Simulation summary

1. CaH₄SeO₆ in C2/c, monoclinic, neutral H monovacancy (VH) (site 1 of 2), 24-atom supercell: GGA-PBEsol (remark: doubtful) calculated largest energy gap near the Fermi level 2.484 eV
2. Hf5Se7Te3 in P3m1, V substituting for Hf (site 5 of 5), 1 in 15: r2SCAN+D3(BJ) (remark: doubtful: it includes the strain energy of another functional's geometry) substitution energy 1.99 eV
3. InGa4NAs4 in R3m, (11-20) surface, 3.9 Å film: HISS ionization energy 6.06 eV
4. Sc5Al3N8 in P-4, neutral O interstitial, 32-atom cell: GGA-PBEsol calculated largest energy gap near the Fermi level 2.409 eV, calculated occupied-unoccupied gap 2.409 eV
5. LuCoH₃ in Cmcm, orthorhombic, (100)-oriented surface, thickness t = 3.5 Å: PBEsol+DMFT long-time d-shell moment in the paramagnet (maximum over sites) 0.831 Bohr magnetons, highest instantaneous on-site magnetic moment of the d electrons 1.435 Bohr magnetons
6. Zr₃NbC₂N₂ in R3̄m, rhombohedral, (112̄0)-oriented surface, thickness t = 8.1 Å: r²SCAN surface energy 3.07 J/m^2
7. AuInSb in F4̄3m, cubic, neutral Sb monovacancy (VSb), 48-atom supercell: GGA-PBEsol average DOS within approximately ±0.4 eV of the Fermi level 0.484 states/eV per atom
8. Lu₂ScAlO₆ in C2/m, monoclinic, Ti substituting for Sc (TiSc), 1 in every 4 substituted: GGA-PBEsol calculated largest energy gap near the Fermi level 3.398 eV, calculated occupied-unoccupied gap 0.259 eV
9. Pd₆SnTe₂ in P6̄2m, hexagonal, (101̄0)-oriented surface, thickness t = 6.4 Å: GGA-PBEsol work function φ 4.60 eV
10. Zr₅CN₄ in Immm, orthorhombic, (010)-oriented surface, thickness t = 9.1 Å: PET-OMAD-S (machine-learned potential) surface energy 1.47 J/m^2
11. LaScGe₂O₇ in C2, monoclinic, neutral O self-interstitial (Oᵢ), 33-atom supercell: HSE maximum atomic displacement in the host lattice 0.354 angstrom
12. Y₆C₂N in C2/m, monoclinic, (010)-oriented surface, thickness t = 7.1 Å: r²SCAN average nearest-neighbor distance ⟨dNN⟩ 2.274 angstrom, slab thickness d between the centres of the outermost atoms 5.470 angstrom, minimum interatomic distance 2.211 angstrom
13. MgRuIn₂ in Cmcm, orthorhombic, (010)-oriented surface, thickness t = 10.5 Å: LDA work function φ 2.96 eV
14. HgBiAs in P3m1, (11-20) surface, 4.1 Å film: PET-OMat-S (machine-learned potential) surface energy 0.17 J/m^2
15. ZrTiSi₂ in Pmn2₁, orthorhombic, (100)-oriented surface, thickness t = 5.6 Å: LDA average DOS within approximately ±0.2 eV of the Fermi level 0.555 states/eV per atom
16. Mn₂BiTe in P6̄m2, hexagonal, neutral H at an interstitial site (Hᵢ), 32-atom supercell: PBEsol+DMFT long-time d-shell moment in the paramagnet (maximum over sites) 3.397 Bohr magnetons, highest instantaneous on-site magnetic moment of the d electrons 3.559 Bohr magnetons